Al2Se2IBr (Cm, monoclinic) was studied in r2SCAN + spin-orbit coupling, where its r²SCAN energy gap with spin-orbit interaction equals 2.26 eV.